[HSE06 hybrid DFT] AuTePSe [R3m, #160] (remark: doubtful: the gap is so narrow that the bands may be inverted): reciprocal of the direction-averaged inverse hole effective mass = 0.357 m_e